Task: estimate the DFT-PBEsol result for Pt6AgAu (P4/mmm) ((1,1) superlattice).
Answer: formation enthalpy 0.04 eV per atom

Q: What does DFT-HSE06 give for Pt2Pd2Fe3Co3 (Pmm2) (1 + 1 superlattice)?
A: The computed band gap is 0.00 eV.

Q: What does r2SCAN+SOC give for BaAuP (I-4m2) (remark: doubtful: it includes the strain energy of another functional's geometry)?
A: The formation enthalpy is -0.97 eV per atom.

Task: estimate the DFT-HSE06 result for Ti3Sn (Pm-3m).
Answer: computed band gap 0.00 eV

Q: What does SevenNet-l3i5 (machine-learned potential) give for CoPdMnNi (R3m) (1 + 1 superlattice)?
A: The formation enthalpy is 0.14 eV per atom.

Q: What does rSCAN give for PbSeS (P2/m) ((1,1) superlattice)?
A: The threshold energy for strong absorption (10 per micrometer) is 1.179 eV, the power reflection coefficient at 589 nm is 31.18 %, the index of refraction at 589 nm is 3.362, the imaginary part of the refractive index at 589 nm is 0.717, the index of refraction at 193 nm is 1.539 and the imaginary part of the refractive index at 193 nm is 1.721.

Q: What does MS2 give for SrY2Se4 (P2/m)?
A: The hole effective mass mh* harmonically averaged over directions is 0.585 m_0.

Q: What does DFT-PBEsol give for chalcopyrite AgGaS2 (I-42d)?
A: The formation enthalpy is -0.52 eV per atom.
In the lab, it shows a formation enthalpy of -302.8 kJ/mol (298 K, EMF).